{"formula": "Si3N4/Al0.25Ga0.75N system (polar Al0.25Ga0.75N orientations)", "case": "Si atom (bonded to 4 N at 1.66 to 1.76 Å; 3.4 Å from the defect's centre; 3.3 Å into the amorphous Si3N4 from the interface at the N face (000-1) of Al0.25Ga0.75N) at an N vacancy (charge -1; 4.0 Å into the amorphous Si3N4 from the interface at the N face (000-1) of Al0.25Ga0.75N) in a stack", "xc": "HSE06 hybrid DFT", "remark": "one small model of the interface; a bond of the stack has broken", "ground-state intrinsic atomic orbital (IAO) charge on the silicon atom [e]": 1.46}
{"formula": "HfO2/SiO2 on Si0.5Ge0.5(001) pseudomorphically strained to Si", "case": "Si atom (bonded to 3 O at 1.62 to 1.67 Å and 1 Si at 2.50 Å; 1.4 Å from the defect's centre; 2.4 Å into the amorphous SiO2 from the Si0.5Ge0.5/SiO2 interface at the channel's upper face) at an O vacancy (charge 0; 2.3 Å into the amorphous SiO2 from the Si0.5Ge0.5/SiO2 interface at the channel's upper face) in a stack", "xc": "HSE06 hybrid DFT", "remark": "one small model of the interface; the alloy is an ordered stand-in", "ground-state intrinsic atomic orbital (IAO) charge on the silicon atom [e]": 1.38}
{"formula": "4H-SiC(1-100)/SiO2 interface structure", "case": "Si atom (bonded to 3 C at 1.79 to 1.81 Å; 2.0 Å from the defect's centre; 1.5 Å into the 4H-SiC from the interface) at an O vacancy (charge +2; 0.3 Å into the amorphous SiO2 from the interface) in a stack", "xc": "HSE06 hybrid DFT", "remark": "one small model of the interface", "ground-state intrinsic atomic orbital (IAO) charge on the silicon atom [e]": 1.19}
{"formula": "Si4O5N2 on Si(001)", "case": "Si atom (bonded to 1 F at 1.58 Å, 2 O at 1.64 to 1.66 Å and 1 N at 1.76 Å; bonded to the added F; 2.4 Å into the amorphous Si4O5N2 from the interface) at an O vacancy with added F (charge -1; 2.1 Å into the amorphous Si4O5N2 from the interface) in a stack", "xc": "HSE06 hybrid DFT", "remark": "one small model of the interface", "ground-state intrinsic atomic orbital (IAO) charge on the silicon atom [e]": 1.79}